Calculated properties

uncovered (111) face of aluminum, band of the antisymmetric Ru-C stretch of C bonded to O and Ru (mixed with the skeletal bend at C bonded to three C and Ru; 2 modes per cell) at the reacting site after the step Ru(dmbd)(CO)3 → Ru(dmbd)(CO)2* + CO* (dmbd = 2,3-dimethylbutadiene), cell area 1.1 nm² by r2SCAN+rVV10 (remark: such values missed their lab check in r2SCAN+rVV10; the product may have lower forms) => lower end of the band's harmonic frequency range 489 cm⁻¹, harmonic wavenumber of the highest mode in the band 497 cm⁻¹